{"compound": "pristine Ti(0001)", "system": "N atom (in C4H10NSi; bonded to 2 C and Si) of reacted SiMe2(NMe2)2 (split into C4H10NSi (on Ti), 2 × H (on Ti) and C2H6N (on Ti)), areal coverage of 0.84 per square nanometer", "method": "r2SCAN on r2SCAN+rVV10 geometries", "remark": "other products may be lower", "Bader atomic charge q(N) in the electronic ground state [e]": -1.55}